According to transition-state theory on rev-vdW-DF2//r²SCAN+rVV10 (no better than guessing on published processes), the initial uptake of tricarbonyl(trimethylenemethane)ruthenium after the inhibitor 3-hexyne (100 Pa; a layer with a one-molecule gap in each cell wherever it stays) on clean W(110) surface versus an a-SiO2 surface with 4.1 OH groups per nm² (precursor partial pressure 10 Pa) (remark: this method missed its lab check on sticking probabilities; first steps on ideal surfaces, not a film's selectivity; one patch of a glass that a learned potential made; the reference surface relaxed to a lower form; the slab has a lower form; this approach missed its lab check on selectivity; uptake on W(110) is rough) has a log10 of the uptake rate ratio of W(110) to SiO2 at 150 °C of 3.8.